DFT results

I2PbTb2 (#164) by DFT (r2SCAN) -> electronic permittivity by r2SCAN 12.77
CuBeAlO4 (Pnma), (111) surface by r2SCAN+U -> surface energy 1.60 J/m²